r2SCAN+rVV10 gives Pd1 S3 Si1 [C2/m, #12] (-1.5% strain applied along the [010] axis) a computed energy gap of 1.34 eV.